Simulation summary

compound  system  method  remark  electrostatic potential step at 2 V/nm [mV]
a 3-layer stack of MoSe2 in AbA CaC AbA stacking  sites lettered from the bottom, anions in capitals, in an applied vertical field D/ε0, positive upward, atoms held fixed, steps are vacuum above minus below, without the applied field's own drop  rev-vdW-DF2  not checked against measurements  3419.9
4L-WSe2 in the AbA-BcB-AbA-BcB configuration  sites lettered from the bottom, anions in capitals, in an applied vertical field D/ε0, positive upward, atoms held fixed, steps are vacuum above minus below, without the applied field's own drop  LDA  not checked against measurements  4433.2